First-principles data

1. H₂* → 2 H* on O-precovered Ir(211) (9.1 O/nm²), periodic surface cell of 1.09 square nanometres: optB88-vdW//rev-vdW-DF2 (remark: not checked against measurements; a pose with a barely broken bond is lower; an adsorbed state may be short-lived; the layer rearranges into a lower form than its reference; the layer has a lower arrangement that the search missed; the search may have missed a lower arrangement of the layer) reaction energy (each species adsorbed separately) -0.58 eV
2. clean anatase TiO₂(101), C atom (bonded to 3 H and C; one of 3 alike) of intact adsorbed AlEt3, surface concentration Γ = 0.86 nm⁻²: r²SCAN ΔSCF on r²SCAN+rVV10 geometries (remark: its lab check passed, but had no case like this; at best metastable, as a reacted form is lower) core-level C 1s binding energy (from the vacuum level of the adsorbate-free surface, calibrated to one measured line) 289.49 eV
3. gas-phase reaction of CpNi(allyl) with SiCl(CH₃)₃ to give CpNiCl and Si(CH₂CHCH₂)(CH₃)₃: ωB97M-V//ωB97X-D3(BJ) (remark: not checked against measurements; DFT didn't confirm the whole path; part of the path wasn't followed, so the barrier may be higher) transition-state enthalpy at 298 K (relative to the separated reactants, singlet path) 140.6 kJ/mol
4. ZnInGaO₄ [R3m, No. 160], manganese at the zinc position (Mn(Zn)), ordered structure, charge state +3, 2 unpaired electrons, free-carrier scattering neglected, defect concentration 1 × 10²⁰ cm⁻³: r²SCAN + T-matrix and Boltzmann transport (remark: this method missed its lab check on dopants that give free carriers; leaves out scattering by the defect's spin or reorientation; the real, disordered material conducts heat much less well) mean phonon-defect scattering rate from the mass change alone (0.5 THz) 0.00014 ns⁻¹, mean phonon-defect scattering rate from the mass change alone (1 THz) 0.0024 ns⁻¹, mean phonon-defect scattering rate from the mass change alone (1.5 THz) 0.014 ns⁻¹, mean phonon-defect scattering rate from the mass change alone (2 THz) 0.056 ns⁻¹, mean phonon-defect scattering rate from the mass change alone (3 THz) 0.71 ns⁻¹, mean phonon-defect scattering rate from the mass change alone (4 THz) 2.7 ns⁻¹